rhombohedral Fe6Si [R-3m], moments aligned ferromagnetically by rSCAN → magnetic moment 2.10 μB per atom
tetragonal Pb2RuTaO6 [P4/mmm], pressure: 15 GPa by LDA (remark: doubtful: the smearing may have much effect on the result) → magnetic moment 0.00 μB per atom
tetragonal CrNbCN [P4/mmm] by LDA → magnetic moment 0.00 μB per atom
orthorhombic Mo5Fe3 [Cmmm] by PBEsol → magnetic moment 0.72 μB per atom
tetragonal UNi2Ge2 [I4/mmm] by SCAN+rVV10 → magnetic moment 0.00 μB per atom
Co3Ni [P63/mmc] by PBEsol → magnetic moment 1.36 μB per atom
orthorhombic BaSr2FeO5 [Immm], ↑↓↑↓ spin stacking of (001) planes by HSE06 (remark: doubtful) → magnetic moment 0.00 μB per atom
orthorhombic NiPd3 [Cmmm], lattice parameters set to PtPd3 values by r²SCAN → magnetic moment 0.52 μB per atom
tetragonal Sr3Ru2O7 by HSE06 → magnetic moment 0.33 μB per atom
monoclinic Fe3Ir5 [P2/m] by PBEsol → magnetic moment 0.00 μB per atom
VMo2PtTe8 [P2/m] by HSE06 (remark: doubtful) → magnetic moment 0.16 μB per atom
CrIr2Sn [Fm-3m] by r²SCAN → magnetic moment 1.01 μB per atom